Calculated properties

1. AlAu<sub>3</sub>Pd<sub>4</sub> (space group No. 139): DFT-PBEsol (remark: without LO-TO splitting) top optical phonon 234 cm⁻¹
2. Al<sub>4</sub>CuNi (space group No. 164): MACE-MPA-0 (machine-learned potential) (remark: without LO-TO splitting) top optical phonon 303 cm⁻¹
3. Ga<sub>5</sub>Au<sub>2</sub> (space group No. 15): DFT-r2SCAN (remark: without LO-TO splitting) top optical phonon 249 cm⁻¹
4. Cr2InCl6 (space group P-31m): PET-OMat-S (machine-learned potential) (remark: without LO-TO splitting) top optical phonon 279 cm⁻¹
5. Al<sub>2</sub>Hf<sub>6</sub>N (space group No. 225): DFT-PBEsol (remark: without LO-TO splitting) top optical phonon 522 cm⁻¹
6. NbMo2 (space group I4/mmm): PET-OMat-S (machine-learned potential) (remark: without LO-TO splitting) top optical phonon 254 cm⁻¹
7. AlCo<sub>5</sub> (space group No. 189): DFT-r2SCAN (remark: doubtful; without LO-TO splitting) top optical phonon 373 cm⁻¹
8. AlIn<sub>4</sub>As<sub>3</sub>Sb<sub>2</sub> (space group No. 160): DFT-PBEsol (remark: without LO-TO splitting) top optical phonon 306 cm⁻¹
9. ZnHfN2 (space group I-42d): DFT-PBEsol (remark: without LO-TO splitting) top optical phonon 739 cm⁻¹
10. TiPd5Cu2 (space group I4/mmm): EAM (force field) (remark: without LO-TO splitting) top optical phonon 253 cm⁻¹
11. SnCd<sub>4</sub>Se<sub>5</sub> (space group No. 139): PET-MAD-S 1.6 (machine-learned potential) (remark: without LO-TO splitting) top optical phonon 165 cm⁻¹
12. CoFeTi<sub>2</sub>Sb<sub>2</sub> (space group No. 122): PET-OMat-S (machine-learned potential) (remark: without LO-TO splitting) top optical phonon 274 cm⁻¹
13. Pt<sub>3</sub>HfS<sub>8</sub> (space group No. 12): MACE-MPA-0+D3(BJ) (machine-learned potential) (remark: without LO-TO splitting) top optical phonon 345 cm⁻¹
14. ZnPd<sub>5</sub> (space group No. 189): PET-MAD-S 1.6 (machine-learned potential) (remark: without LO-TO splitting) top optical phonon 219 cm⁻¹
15. In5GaTeSe5 (space group Cm): rVV10 (remark: without LO-TO splitting) top optical phonon 232 cm⁻¹
16. Ga<sub>3</sub>VHf<sub>4</sub> (space group No. 140): SevenNet-0 (machine-learned potential) (remark: without LO-TO splitting) top optical phonon 226 cm⁻¹